Calculated properties

rev-vdW-DF2 predicts that Me2NSiH3 on a clean Cu(111) surface (adsorbed without dissociation, 1.14/nm²) has a shortest Si-Cu bond length between adsorbate and surface of 2.36 Å.